Calculations on Nb₃W in Fm-3m, cubic with PET-MAD-S 1.6 (machine-learned potential) yield an E_form of -0.01 eV atom⁻¹.